Computed values

When FeO in C2/c is calculated with r2SCAN+U, the density is 5.79 g/cm³ and the energy relative to competing phases is 14 meV atom⁻¹. Measurements on FeO (wüstite, Fm-3m) find a density of 5.7 g/cm³.

We ran DFT (r2SCAN) on BaMgF4 in Cmcm and found that its density is 4.63 g/cm³, its energy relative to competing phases is 12 meV atom⁻¹ and its E_coh is 5.22 eV/atom. In the lab, BaMgF4 (orthorhombic, Cmc21) shows a density of 4.539 g/cm³ (293 K, X-ray density).